{"compound": "CaCuSn (100)", "space_group": "No. 129", "system": "t_film = 8.9 Å", "method": "DFT-r2SCAN", "E_vac − EF [eV]": 3.73}
{"compound": "Y2C3N6", "space_group": "No. 2", "method": "GW (G0W0 from r2SCAN)", "calculated largest energy gap near the Fermi level [eV]": 3.928, "calculated gap between the highest occupied and lowest unoccupied levels [eV]": 3.928}